We ran RPBE//rev-vdW-DF2 on the reaction RhCp(CO)2* → Rh(cyclo[CCHCHCHCH])(CO)2* + H* on Rh(211) precovered with 7.9 NH per nm² (1.78 nm² cell) (remark: the barrier may be too low, as DFT didn't follow the whole path; DFT didn't follow the whole path; the saddle is mainly another motion than the bond's breaking) and found that its apparent activation energy relative to the gas-phase reactant is 0.55 eV.

When IrF6* → IrF5* + F* on Ir(211) already carrying 7.3 × 10¹⁴ O adatoms/cm² (1.09 nm² cell) is calculated with optB88-vdW//rev-vdW-DF2 (remark: the same calculation in rev-vdW-DF2 missed its lab check on clean surfaces' barriers; the layer rearranges into a higher form than its reference, and a lower one may exist; any barrier to entering the layer is left out), the apparent activation energy relative to the gas-phase reactant is -0.80 eV.

We ran rev-vdW-DF2 on HCOOH* → COOH* + H* on Mo(321) already carrying 10.8 × 10¹⁴ F adatoms/cm² (1.11 nm² cell) (remark: this method missed its lab check on clean surfaces' barriers; any barrier to entering the layer is left out) and found that its apparent activation energy relative to the gas-phase reactant is 0.01 eV.

We ran RPBE//rev-vdW-DF2 on the decomposition of Si2H6* to SiH3SiH2* + H* over silicon-terminated tetragonal MoSi2(112) with preadsorbed chlorine (8.1 atoms/nm²) (1.24 nm² cell) (remark: the layer has a lower arrangement that the search missed; the saddle has no imaginary mode on a rigid slab; the surface itself rearranges; the layer rearranges into a higher form than its reference, and a lower one may exist; may include a further rebuilding of the surface) and found that its apparent activation energy relative to the gas-phase reactant is 1.64 eV and its change in apparent activation energy relative to the clean surface, both measured from the gas phase is 0.97 eV.

When the reaction Al(N(CH3)2)3* → Al(N(CH3)2)2* + N(CH3)2* on Al-terminated RuAl(100) precovered with 11.2 F per nm² (1.61 nm² cell) is calculated with optB88-vdW//rev-vdW-DF2 (remark: the same calculation in rev-vdW-DF2 missed its lab check on clean surfaces' barriers; the barrier may be too high, as the path starts above the reactants' lowest state; the layer rearranges into a higher form than its reference, and a lower one may exist; the search may have missed a lower arrangement of the layer; any barrier to entering the layer is left out), the apparent activation energy relative to the gas-phase reactant is -2.22 eV.

We ran optB88-vdW//rev-vdW-DF2 on the reaction Ru(cod)(CO)3* → Ru(CO)3* + cod* on Ru(0001) precovered with 7.5 CO per nm² (1.59 nm² cell, cod: 1,5-cyclooctadiene) (remark: the same calculation in rev-vdW-DF2 missed its lab check on clean surfaces' barriers; only an estimate, as no saddle converged) and found that its apparent activation energy relative to the gas-phase reactant is -0.80 eV and its change in apparent activation energy relative to the clean surface, both measured from the gas phase is 0.92 eV.

We ran RPBE//rev-vdW-DF2 on the dissociation of adsorbed SiH3CH3 into adsorbed CH3 and SiH3 on Si-terminated TaSi2(10-12) with 6.5 preadsorbed I atoms per nm² (1.53 nm² cell) (remark: the barrier may be far too high, as the path may not begin at the reactant's lowest pose; the surface itself rearranges; the search may have missed a lower arrangement of the layer; only an estimate, as no saddle converged) and found that its apparent activation energy relative to the gas-phase reactant is 3.06 eV.

We ran r2SCAN+rVV10//rev-vdW-DF2 on I loss from adsorbed AlI3 to give AlI2* and I* on the Al/Ir termination of IrAl(110) after preadsorption of 7.8 Cl atoms nm⁻² (1.02 nm² cell) (remark: the same calculation in rev-vdW-DF2 missed its lab check on clean surfaces' barriers; the barrier may be too high, as the path starts above the reactants' lowest state; any barrier to entering the layer is left out; the saddle is mainly another motion than the bond's breaking) and found that its apparent activation energy relative to the gas-phase reactant is -0.54 eV.

When the reaction Sc(MeCp)3* → Sc(cyclo[C(CH2)CHCHCHCH])(MeCp)2* + H* on Al/Sc-terminated Al3Sc(111) precovered with 10.3 Sc per nm² (2.03 nm² cell) is calculated with rev-vdW-DF2 (remark: this method missed its lab check on clean surfaces' barriers; the surface itself rearranges; only an estimate, as no saddle converged; a reactant or product has no intact minimum), the apparent activation energy relative to the gas-phase reactant is -3.67 eV.

When SiHCl3* → SiCl3* + H* on Co/Si-terminated CoSi(100) with 1.9 (Cp) per nm² already adsorbed (1.56 nm² cell) is calculated with rev-vdW-DF2 (remark: this method missed its lab check on clean surfaces' barriers; any barrier to entering the layer is left out), the apparent activation energy relative to the gas-phase reactant is -0.23 eV.

When the reaction Ti(N(CH3)2)2Cl2* → Ti(N(CH3)2)2Cl* + Cl* on Al-terminated γ-TiAl(110) precovered with 5.8 C2H5 per nm² (1.37 nm² cell) is calculated with optB88-vdW//rev-vdW-DF2 (remark: the same calculation in rev-vdW-DF2 missed its lab check on clean surfaces' barriers; the barrier may be too high, as the path starts above the reactants' lowest state; the surface itself rearranges; the program warned about an electronic state; the layer rearranges into a higher form than its reference, and a lower one may exist; may include a further rebuilding of the surface), the apparent activation energy relative to the gas-phase reactant is 0.45 eV.

We ran rev-vdW-DF2 on the reaction H2* → 2 H* on Si-terminated tetragonal WSi2(112) precovered with 9.6 Cl per nm² (1.24 nm² cell) (remark: this method missed its lab check on clean surfaces' barriers; the barrier may be far too high, as the path may not begin at the reactant's lowest pose; the saddle has no imaginary mode on a rigid slab; the surface itself rearranges; counts from the reactant's rearranged layer; the search may have missed a lower arrangement of the layer; may include a further rebuilding of the surface; DFT didn't follow the whole path) and found that its apparent activation energy relative to the gas-phase reactant is 0.60 eV.